Crystal, Symmetry, Functional, Remark, Result
YCuAl, "Pnma, No. 62", DFT (r2SCAN), -, Drude plasma energy ħΩ_p 3.34 eV; Fermi-surface rms average of v_F 3.58 ×10⁵ m/s; resistivity–mean free path product (ρλ) 17.0 ×10⁻¹⁶ Ω m²; lowest free-carrier plasma energy 2.79 eV; largest principal plasma frequency 4.18 eV; ρ_0λ along the best axis 10.9 ×10⁻¹⁶ Ω m²
Cs₂Cu₂ZrTe₄, "C222, No. 21", r2SCAN+rVV10 shifted to the HSE06 gap, -, long-wavelength index of refraction 2.57; electronic contribution to the dielectric constant 6.58; refractive index at 589 nm 2.91; long-wavelength Δn 0.142; 589 nm birefringence 0.227; photon energy hν at the 1 per micron onset of direct absorption 2.33 eV
Cs₃MnH₅, "I4/mcm, No. 140", DFT (r2SCAN), -, average QTAIM atomic volume of Cs 39.8 Å³; average QTAIM atomic volume of Mn 18.2 Å³; average QTAIM atomic volume of H 16.1 Å³
Th7Pt3, P63mc, DFT (r2SCAN), -, average QTAIM atomic volume of Th 27.8 Å³; average QTAIM atomic volume of Pt 29.6 Å³
Ba3TmRu2O9, P63/mmc, hybrid DFT (HSE06), 4f levels left out, theoretical bandgap 1.57 eV
PbTe, P63/mmc, r2SCAN+rVV10, -, Te 5p-band center vs. VBM (occupied states) -1.96 eV
V₅Cr₃, "P4/mmm, No. 123", DFT (r2SCAN), -, interband imaginary permittivity ε″ at 3 eV 27; interband imaginary permittivity ε″ at 5 eV 8.6
ScZr₂NbO, "P4/mmm, No. 123", DFT (r2SCAN), -, elastic modulus c11 212 GPa; elastic modulus c12 95.5 GPa; elastic modulus c13 107 GPa; elastic modulus c33 195 GPa; elastic modulus c44 86.5 GPa; elastic modulus c66 93.1 GPa
parageorgbokiite (Cu₅O₂(SeO₃)₂Cl₂), -, r2SCAN+U, -, O 2p orbital occupancy per atom 5.0; O 2p-band center vs. VBM (occupied states) -3.47 eV
KPtSn₃, "I4mm, No. 107", DFT (r2SCAN), -, worst-axis resistivity scaling figure of merit ρ_0 × λ 20.9 ×10⁻¹⁶ Ω m²
Er₃FeGe₃, "Cmcm, No. 63", DFT (r2SCAN), -, Er 5d orbital occupancy per atom 2.2; normalized first moment of the occupied Er 5d projected density of states about E_F -2.27 eV; Fe 3d orbital occupancy per atom 6.6; normalized first moment of the occupied Fe 3d projected density of states about E_F -2.63 eV; Ge 4s orbital occupancy per atom 1.3; normalized first moment of the occupied Ge 4s projected density of states about E_F -8.91 eV
Mg₃TaPt₁₂, "P4/mmm, No. 123", DFT (r2SCAN), -, hyperbolic bandwidth 0.00 eV; average interband ε₂ between 800 and 2500 nm 39
Ca₃Pd₈Pt, "R3̄m, No. 166", DFT (r2SCAN), -, Drude plasma energy ħΩ_p 3.10 eV; Fermi-surface rms average of v_F 3.05 ×10⁵ m/s; resistivity–mean free path product (ρλ) 17.9 ×10⁻¹⁶ Ω m²; lowest free-carrier plasma energy 2.44 eV; largest principal plasma frequency 3.38 eV; ρ_0λ along the best axis 14.8 ×10⁻¹⁶ Ω m²
Ba₅Ga₅As, "P6̄m2, No. 187", DFT (r2SCAN), -, interband imaginary permittivity ε″ at 0.5 eV 16; interband imaginary permittivity ε″ at 0.75 eV 11; interband imaginary permittivity ε″ at 1 eV 19; interband imaginary permittivity ε″ at 1.25 eV 25; interband imaginary permittivity ε″ at 1.5 eV 29; interband imaginary permittivity ε″ at 2 eV 18
LiCaHg, "Cmcm, No. 63", DFT (r2SCAN), -, Fermi-level density of states g(E_F) in the presence of SOC 0.52 per eV per atom
V₁₂PtSi₃, "Pmmm, No. 47", DFT (r2SCAN), -, absorption cross section per unit volume of a small sphere in water from 400 to 700 nm 11 μm²/μm³; absorption cross section per unit volume of a small sphere in water from 700 to 1350 nm 3.1 μm²/μm³